Simulation summary

Within r2SCAN, Zr3C2N in Immm is found to have a density of 6.77 g/cc, an energy relative to the most stable decomposition products of -7 meV/atom, a cohesive energy per atom of 7.55 eV per atom and a DOS(EF) of 0.20 per eV per atom.